transition-state theory with Eckart tunneling on PW6B95-D3(BJ)//ωB97X-D3(BJ) predicts that the gas-phase protolysis HfFI3 + HF → HfF2I2 + HI (remark: the same calculation in ωB97M-V missed its lab check on rates) has a log₁₀[k_∞(100 °C)/(cm³ molec⁻¹ s⁻¹)] of -13.4, a log₁₀[k_∞(200 °C)/(cm³ molec⁻¹ s⁻¹)] of -13.2, a log₁₀[k_∞(300 °C)/(cm³ molec⁻¹ s⁻¹)] of -13.1 and a log₁₀[k_∞(400 °C)/(cm³ molec⁻¹ s⁻¹)] of -12.9.

transition-state theory with Eckart tunneling on ωB97M-V//ωB97X-D3(BJ) predicts that the gas-phase reaction ReF6 + HCl → ReClF5 + HF (remark: this method missed its lab check on rates; strong spin-orbit coupling is left out) has a log₁₀[k_∞(100 °C)/(cm³ molec⁻¹ s⁻¹)] of -27.2, a log₁₀[k_∞(200 °C)/(cm³ molec⁻¹ s⁻¹)] of -24.3, a log₁₀[k_∞(300 °C)/(cm³ molec⁻¹ s⁻¹)] of -22.3 and a log₁₀[k_∞(400 °C)/(cm³ molec⁻¹ s⁻¹)] of -20.9.

transition-state theory with Eckart tunneling on PBE0-D3(BJ)//ωB97X-D3(BJ) gives the gas-phase ligand-exchange reaction Pt(CH2CHCH2)2 + Ga(CH3)3 → Pt(CH2CHCH2)(CH3) + Ga(CH2CHCH2)(CH3)2 (remark: not checked against measurements; a lower saddle may exist) a log₁₀[k_∞(100 °C)/(cm³ molec⁻¹ s⁻¹)] of -24.8, a log₁₀[k_∞(200 °C)/(cm³ molec⁻¹ s⁻¹)] of -21.1, a log₁₀[k_∞(300 °C)/(cm³ molec⁻¹ s⁻¹)] of -19.5 and a log₁₀[k_∞(400 °C)/(cm³ molec⁻¹ s⁻¹)] of -18.8.

transition-state theory with Eckart tunneling on PW6B95-D3(BJ)//ωB97X-D3(BJ) gives the gas-phase abstraction Mo(N(CH3)2)4 + CH3 → Mo(CH3NCH2)(N(CH3)2)3 + CH4 (remark: not checked against measurements; overstated, as the saddle lies below the reactants) a log₁₀[k_∞(100 °C)/(cm³ molec⁻¹ s⁻¹)] of -14.1, a log₁₀[k_∞(200 °C)/(cm³ molec⁻¹ s⁻¹)] of -14.1, a log₁₀[k_∞(300 °C)/(cm³ molec⁻¹ s⁻¹)] of -14.1 and a log₁₀[k_∞(400 °C)/(cm³ molec⁻¹ s⁻¹)] of -14.0.

transition-state theory with Eckart tunneling on PW6B95-D3(BJ)//ωB97X-D3(BJ) gives the gas-phase ligand-exchange reaction MoO2I2 + Al(C2H5)3 → MoO2(C2H5)I + Al(C2H5)2I (remark: not checked against measurements; overstated, as the saddle lies below the reactants) a log₁₀[k_∞(100 °C)/(cm³ molec⁻¹ s⁻¹)] of -10.1, a log₁₀[k_∞(200 °C)/(cm³ molec⁻¹ s⁻¹)] of -11.3, a log₁₀[k_∞(300 °C)/(cm³ molec⁻¹ s⁻¹)] of -12.2 and a log₁₀[k_∞(400 °C)/(cm³ molec⁻¹ s⁻¹)] of -12.8.

transition-state theory with Eckart tunneling on ωB97M-V//ωB97X-D3(BJ) (ωB97X-V for some structures) gives the gas-phase reaction WCl6 + H2O2 → W(OOH)Cl5 + HCl (remark: this method missed its lab check on rates) a log₁₀[k_∞(100 °C)/(cm³ molec⁻¹ s⁻¹)] of -24.5, a log₁₀[k_∞(200 °C)/(cm³ molec⁻¹ s⁻¹)] of -22.2, a log₁₀[k_∞(300 °C)/(cm³ molec⁻¹ s⁻¹)] of -20.6 and a log₁₀[k_∞(400 °C)/(cm³ molec⁻¹ s⁻¹)] of -19.4.

transition-state theory with Eckart tunneling on PBE0-D3(BJ)//ωB97X-D3(BJ) predicts that the gas-phase protolysis Pt(acac)2 + CH3CH(CH3)OH → Pt(CH3CH(CH3)O)(acac) + Hacac (Hacac: acetylacetone (enol), acac: acetylacetonate) (remark: the same calculation in ωB97M-V missed its lab check on rates) has a log₁₀[k_∞(100 °C)/(cm³ molec⁻¹ s⁻¹)] of -29.9, a log₁₀[k_∞(200 °C)/(cm³ molec⁻¹ s⁻¹)] of -26.5, a log₁₀[k_∞(300 °C)/(cm³ molec⁻¹ s⁻¹)] of -24.5 and a log₁₀[k_∞(400 °C)/(cm³ molec⁻¹ s⁻¹)] of -23.1.

transition-state theory with Eckart tunneling on PBE0-D3(BJ)//ωB97X-D3(BJ) gives the gas-phase reaction between SiH3N(CH3)2 and GeH2 yielding the insertion product CH3N(CH3)SiH2GeH3 (remark: the same calculation in ωB97M-V missed its lab check on rates; part of the path wasn't followed, so the barrier may be higher; overstated, as the saddle lies below the reactants; may be far slower at low pressure) a log₁₀[k_∞(100 °C)/(cm³ molec⁻¹ s⁻¹)] of -9.4, a log₁₀[k_∞(200 °C)/(cm³ molec⁻¹ s⁻¹)] of -9.4, a log₁₀[k_∞(300 °C)/(cm³ molec⁻¹ s⁻¹)] of -9.4 and a log₁₀[k_∞(400 °C)/(cm³ molec⁻¹ s⁻¹)] of -9.5.

transition-state theory with Eckart tunneling on PBE0-D3(BJ)//ωB97X-D3(BJ) predicts that the gas-phase abstraction Sc(acac)3 + H → Sc(CH3C(O)CHC(CH2)O)(acac)2 + H2 (acac: acetylacetonate) (remark: not checked against measurements) has a log₁₀[k_∞(100 °C)/(cm³ molec⁻¹ s⁻¹)] of -12.2, a log₁₀[k_∞(200 °C)/(cm³ molec⁻¹ s⁻¹)] of -11.8, a log₁₀[k_∞(300 °C)/(cm³ molec⁻¹ s⁻¹)] of -11.5 and a log₁₀[k_∞(400 °C)/(cm³ molec⁻¹ s⁻¹)] of -11.3.

transition-state theory with Eckart tunneling on r²SCAN-D4//ωB97X-D3(BJ) gives the gas-phase ligand exchange SiH(N(CH3)2)3 + Al(CH3)3 → SiH(CH3)(N(CH3)2)2 + Al(N(CH3)2)(CH3)2 (remark: not checked against measurements; a lower saddle may exist) a log₁₀[k_∞(100 °C)/(cm³ molec⁻¹ s⁻¹)] of -21.1, a log₁₀[k_∞(200 °C)/(cm³ molec⁻¹ s⁻¹)] of -20.1, a log₁₀[k_∞(300 °C)/(cm³ molec⁻¹ s⁻¹)] of -19.4 and a log₁₀[k_∞(400 °C)/(cm³ molec⁻¹ s⁻¹)] of -18.9.

transition-state theory with Eckart tunneling on PBE0-D3(BJ)//ωB97X-D3(BJ) gives the gas-phase reaction of Ni(CO)3 with HF giving the oxidative-addition product NiHF(CO)3 (remark: the same calculation in ωB97M-V missed its lab check on rates; may be far slower at low pressure) a log₁₀[k_∞(100 °C)/(cm³ molec⁻¹ s⁻¹)] of -35.4, a log₁₀[k_∞(200 °C)/(cm³ molec⁻¹ s⁻¹)] of -30.5, a log₁₀[k_∞(300 °C)/(cm³ molec⁻¹ s⁻¹)] of -27.3 and a log₁₀[k_∞(400 °C)/(cm³ molec⁻¹ s⁻¹)] of -25.0.

transition-state theory with Eckart tunneling on PW6B95-D3(BJ)//ωB97X-D3(BJ) predicts that the gas-phase reaction Ga(C2H5)2(CH3O) + CH3OH → Ga(C2H5)(CH3O)2 + C2H6 (remark: the same calculation in ωB97M-V missed its lab check on rates) has a log₁₀[k_∞(100 °C)/(cm³ molec⁻¹ s⁻¹)] of -21.7, a log₁₀[k_∞(200 °C)/(cm³ molec⁻¹ s⁻¹)] of -20.3, a log₁₀[k_∞(300 °C)/(cm³ molec⁻¹ s⁻¹)] of -19.3 and a log₁₀[k_∞(400 °C)/(cm³ molec⁻¹ s⁻¹)] of -18.6.